According to HSE12s, a 2D form of monoclinic Sn2HfS4Se2 in C2/m (2 layers) has a VBM depth below vacuum of 6.7 eV.

According to HISS, the (100) face of monoclinic lanthanum thallium sulfide (LaTl5S4) in C2/m (16.6 Å film) has a VBM depth below vacuum of 5.3 eV.

According to r2SCAN, the (11-20) face of trigonal cesium cadmium bismuth bromide (CsCdBiBr6) in P312 (14.5 Å film) has a VBM depth below vacuum of 7.0 eV.

At the MS-B86bl level, a thin film exposing the (100) face of Y2Ge3N4O3 (about 8 Å thick (on the ordered crystal's own axes)) shows a VBM depth below vacuum of 4.5 eV.

At the PBEsol level, the trigonal AlGaNP (11-20) surface in P3m1 (3.5 Å film) shows a VBM depth below vacuum of 5.7 eV.

According to r2SCAN+D3(BJ)-ATM, the tetragonal In2AgAsSe2 (100) surface in I-4m2 (8.5 Å film) has a VBM depth below vacuum of 4.7 eV.

At the PBEsol level, the monoclinic calcium metavanadate (001) surface in C2/c (5.6 Å film) shows a VBM depth below vacuum of 8.3 eV.

At the PBEsol level, the monoclinic RbCsHOCl (010) surface in Cm (8.6 Å film) shows a VBM depth below vacuum of 3.8 eV.

At the HSE12 level, the (010) face of monoclinic scandium zirconium oxide (Sc2Zr2O7) in C2/m (13.3 Å film) shows a VBM depth below vacuum of 8.1 eV.

According to PBEsol, the orthorhombic Bi2Se2Te (100) surface in Immm (8.5 Å film) has a VBM depth below vacuum of 5.2 eV.

At the PBEsol level, the monoclinic AlGa4P3Sb2 (010) surface in Cm (6.1 Å film) shows a VBM depth below vacuum of 5.1 eV.

At the r2SCAN+D3(BJ)-ATM level, the double perovskite PtLa2MgO6 (010) surface (11.3 Å film) shows a VBM depth below vacuum of 5.4 eV.

At the HISS level, a 2D form of monoclinic Sn4GeS4Se6 in Cm (1 layer) shows a VBM depth below vacuum of 6.9 eV.

At the r2SCAN level, the (110) face of orthorhombic potassium sodium palladium selenide (KNaPdSe2) in Cmc21 (7.1 Å film) shows a VBM depth below vacuum of 3.8 eV.

At the HSEsol level, a thin film exposing the (110) face of barium palladium sulfide (BaPdS2) (about 11 Å thick, with Pb for the outermost Ba) shows a VBM depth below vacuum of 5.5 eV.

At the PBEsol level, the (0001) surface of α-quartz SiO2 in P3221 (7.3 Å film) shows a VBM depth below vacuum of 8.5 eV. In experiments on SiO2 (amorphous), the ionisation energy is 9.4 eV.

At the LDA level, the (010) surface of Cd3SSeTe in Cc (7.5 Å film) shows a VBM depth below vacuum of 5.7 eV.

According to HISS, a 2D form of magnesium manganese iodide (Mg2MnI6) has a VBM depth below vacuum of 7.3 eV.

At the HSE06 level, the hexagonal thallium cobalt trichloride (10-10) surface in P63/mmc (11.7 Å film) (remark: doubtful: this k-mesh is coarse for a metal) shows a VBM depth below vacuum of 7.1 eV.

At the r2SCAN level, the monoclinic potassium hexafluoroarsenate (001) surface in C2/m (4.2 Å film) shows a VBM depth below vacuum of 10.0 eV.

According to vdW-DF2, the (001) face of monoclinic tin selenide (Sn3Se4) in C2/m (6.2 Å film) has a VBM depth below vacuum of 4.9 eV.

At the HSEsol level, the (010) face of monoclinic beryllium zinc selenide (Be2ZnSe3) in Cc (16.9 Å film) shows a VBM depth below vacuum of 6.4 eV.

According to r2SCAN+rVV10, Al on the Ge site in a sheet of germanium monoselenide (3.7% Al) (remark: doubtful) has a VBM depth below vacuum of 5.0 eV.

At the LDA level, a 2D form of trigonal H2Cd2O3 in P-3m1 (1 layer) shows a VBM depth below vacuum of 4.0 eV.